First-principles data

Q: What does hybrid DFT (HSE06) give for KSnSb (space group P3m1) (on the lattice of RbSnSb)?
A: The calculated smallest direct gap is 0.614 eV.

Task: estimate the hybrid DFT (HSE06) result for SnGeSi4 (space group I-4m2).
Answer: calculated smallest direct gap 0.862 eV

Task: estimate the rVV10 result for BeHF (space group I212121) (-3% biaxial strain in the (100) plane).
Answer: calculated smallest direct gap 6.588 eV

Q: What does hybrid DFT (HSE06) give for Ga5AlP6 (space group P31m, no. 157)?
A: The calculated smallest direct gap is 2.310 eV.